DFT results

We ran RPA@r2SCAN on Ir₂SOCl₂ (space group Pm) (remark: doubtful: the cell and its end members may not have kept one structure) and found that its E_mix (ref. IrSCl and IrOCl, both P3m1) is 9.113 meV per atom.